## h-BN (P63/mmc), N on B's site, at the measured lattice, charge -1, spin 1/2, about Cs symmetry, nucleus: B with 3 N at 1.43 to 1.44 Å, 2.43 Å from the atom with the most spin, mean of 2 alike
DD-PBE0 on HSE06 geometries results
remark: a lower, rearranged state exists
¹¹B isotropic HFCC: 15.5 MHz
axial part b of the boron-11 hyperfine tensor (where A∥ = a + 2b): 2.11 MHz
CQ(¹¹B): 3.58 MHz
spin-up minus spin-down electron count in the atom's Voronoi cell: 0.012 electrons